First-principles data

1. alpha-SnO (space group P4/nmm), sheet, 4 layers: PBE+D3 electron affinity 3.79 eV; vs measured: SnO (P4/nmm): electron affinity = 3.8 eV (printed film about 4 nm thick, UPS)
2. wurtzite cadmium(II) telluride (space group P6_3mc, No. 186), (10-10) surface plane, 7.9-Å-thick slab: WC electron affinity 3.86 eV; vs measured: CdTe (zinc blende, F-43m): electron affinity = 4.28 eV (300 K)